DFT results

Al in Fm-3m, in compression along [110], other stresses relaxed by r2SCAN (remark: past the first instability in r2SCAN) → min. Al-Al distance at max. stress (neighbors defined at zero strain) 2.12 Å, maximum Al-Al distance at maximum stress among pairs that are neighbors at zero strain 3.16 Å